DFT results

formula & case & theory & remark & result \\
\hline
the reaction N2H4* → NH2NH* + H* on Rh(211) precovered with 1.7 (Cp) per nm² & 1.78 nm² cell & rev-vdW-DF2 & this method missed its lab check on clean surfaces' barriers; the search may have missed a lower arrangement of the layer & activation barrier from the adsorbed reactant 0.64 eV; reverse activation barrier from the separately adsorbed products 1.12 eV \\
conversion of surface-bound SiIN(C(CH$_3$)(NCH(CH$_3$)$_2$))(CH(CH$_3$)$_2$) to surface-bound SiN(C(CH$_3$)(NCH(CH$_3$)$_2$))(CH(CH$_3$)$_2$) plus one iodine adatom on the cobalt/silicon-terminated (110) face of CoSi$_2$ & - & RPBE//rev-vdW-DF2 & the barrier may be too low, as DFT didn't follow the whole path & activation barrier from the adsorbed reactant 0.35 eV \\
surface reaction Mo(N(CH$_3$)$_2$)4(ads) → Mo(CH$_3$NCH$_2$)(N(CH$_3$)$_2$)3(ads) + H(ads) on Mo(321) at a preadsorbed Si coverage of 5.4 nm⁻² & 1.67 nm² of surface per periodic cell & r²SCAN+rVV10//rev-vdW-DF2 & the same calculation in rev-vdW-DF2 missed its lab check on clean surfaces' barriers & activation barrier from the adsorbed reactant 0.65 eV; energy of the transition state relative to the gas-phase reactant -0.79 eV \\
conversion of adsorbed N$_2$O to adsorbed N$_2$ plus adsorbed oxygen on Ru(0001) covered beforehand by 1.3 DMPD per nm² & 1.59 nm² cell, dmpd: 2,4-dimethylpentadienyl & r²SCAN+rVV10//rev-vdW-DF2 & the same calculation in rev-vdW-DF2 missed its lab check on clean surfaces' barriers & activation barrier from the adsorbed reactant 0.19 eV; reverse activation barrier from the separately adsorbed products 2.94 eV; energy of the transition state relative to the gas-phase reactant -1.47 eV \\
the reaction IrF6* → IrF5* + F* on Ir(111) precovered with 4.8 C2H5 per nm² & 1.03 nm² cell & r²SCAN+rVV10//rev-vdW-DF2 & the same calculation in rev-vdW-DF2 missed its lab check on clean surfaces' barriers & activation barrier from the adsorbed reactant 0.72 eV; energy of the transition state relative to the gas-phase reactant -2.46 eV; energy of the transition state less that on the clean surface, both relative to the gas 0.29 eV \\
SiH$_3$CH$_3$* → SiH$_2$CH$_3$* + H* on O-precovered, Si-terminated tetragonal MoSi$_2$(112) (12.1 O/nm²) & 1.24 nm² of surface per periodic cell & rev-vdW-DF2 & this method missed its lab check on clean surfaces' barriers; the surface itself rearranges; the layer has a lower arrangement that the search missed; may include a further rebuilding of the surface & activation barrier from the adsorbed reactant 1.41 eV; reverse activation barrier from the separately adsorbed products 1.41 eV \\
the reaction Ni(tmeda)Cl2* → Ni(tmeda)Cl* + Cl* on Al-terminated NiAl(100) & tmeda: tetramethylethylenediamine & r²SCAN+rVV10//rev-vdW-DF2 & the same calculation in rev-vdW-DF2 missed its lab check; may be bound too weakly, as this method favours another spin; it probably has a faster way to split & activation barrier from the adsorbed reactant 0.16 eV; energy of the transition state relative to the gas-phase reactant -4.69 eV \\
reaction AlH(iPr-amd)* → Al(iPr-amd)* + H* on Al/Cu-terminated θ-CuAl2(101) & iPr-amd: N,N'-diisopropylacetamidinate & RPBE//rev-vdW-DF2 & - & activation barrier from the adsorbed reactant 0.38 eV \\